Au5Ni4 (No. 139)
functional: EAM (force field)
lowest zone-center optical phonon frequency (negative if imaginary): 67.21 cm^-1